rev-vdW-DF2 predicts that BH$_2$ on B/Ru(10$\bar{1}$5) at an B precoverage of 11.8 atoms/nm² (slab cell with a surface area of 1.35 nm²) has a net Bader charge on the adsorbate of -0.10 e, a work function change on adsorption of 0.02 eV and a highest harmonic wavenumber of the adsorbate of 2517 cm-1.

DFT (r2SCAN) gives Y on Hf's site next to interstitial Cu in monoclinic HfO2 in P21/c (charge 0) (remark: such values missed their lab check, which had only other elements) an initial-state Hf 4f binding-energy shift from the perfect crystal (one atom 2.7 Å from the defect's centre, the lower in value of 2 sorts there) of -0.06 eV, an initial-state Hf 4f binding-energy shift from the perfect crystal (one atom 2.7 Å from the defect's centre, the higher in value of 2 sorts there) of 0.00 eV and an initial-state Hf 4f binding-energy shift from the perfect crystal (one atom 3.0 Å from the defect's centre) of -0.17 eV.

DFT-PBEsol gives diffusion of the Ti self-interstitial along the Σ13 (510)[001] symmetric tilt grain boundary in rock-salt TiN (remark: not checked against measurements) a migration barrier (along [001]) of 0.72 eV.

HSE06 on r2SCAN geometries gives an O atom (bonded to 1 In, 1 Ga and 1 Zn at 1.83 to 2.10 Å) in amorphous indium gallium zinc oxide with an atomic ratio of In:Ga:Zn = 2:1:1 (defect-free, melt-quenched sample 8) (remark: such values missed their lab check; a learned potential made the glass) a quadrupole coupling C_Q of ¹⁷O of 5.58 MHz.

TASK on r2SCAN+rVV10 geometries gives a shorted capacitor of polar (Pca21) Hf0.5Zr0.5O2 (001) between N-ended MoN(0001) electrodes (8 cation planes thick, ordered alloy, NiAs-type MoN strained to fit the film, abrupt single-domain model, polarization counted from cubic fluorite) (remark: not checked against measurements; the electrode is strained by up to 8.1%; an electrode reconstructed) an out-of-plane electric field in the film (negative if it opposes the polarization) of 4.3 MV/cm.

HSE06-D3(BJ)//r2SCAN+rVV10 gives the reaction O-H* + AlMe3 → O-AlMe2* + CH4 (first ligand exchange) on GaAs(110), with one OH on each top Ga and one H on each top As (1.35 nm² cell) (remark: r2SCAN+rVV10 missed its lab check on barriers) an activation barrier (from the adsorbed state) of 0.81 eV, a transition-state energy (relative to the separated reactants) of -0.79 eV and a reverse barrier (from the adsorbed products) of 2.09 eV.

harmonic transition-state theory on rev-vdW-DF2 gives hydrogen loss from adsorbed CH$_3$OH (CH$_3$OH* → CH$_3$O* + H*) on the Rh(211) slab carrying 1.7 preadsorbed C5H4Me groups per nm² (slab cell with a surface area of 1.78 nm²) (remark: this method missed its lab check on clean surfaces' barriers; the layer has a lower arrangement that the search missed; any barrier to entering the layer is left out) a log10 of the reaction probability per collision from the gas (300 °C, if the layer doesn't block it) of -0.2.

DFT-PBEsol gives the band of the rock of CH3 bonded to N (mixed with the antisymmetric deformation of CH3 bonded to N; the highest in wavenumber of 3 such; one mode per cell) at the reacting site after the step N-Hf(NH2)(NMe2)2* + NH3 → N-Hf(NH2)2(NMe2)* + HNMe2 (earlier: Hf(NMe2)4 binds at N-H and loses NMe2 as HNMe2, then NH3 replaces the grafted group's NMe2 with NH2, releasing HNMe2) on β-Si$_3$N$_4$(0001) covered with NH$_2$ (6.0 nm⁻²) and NH (6.0 nm⁻²) (1.5 nm² per periodic cell) (remark: not checked against measurements; another conformer than in r2SCAN+rVV10; the product may have lower forms) an infrared intensity (per cell, field normal to the surface) of 5.8 km/mol.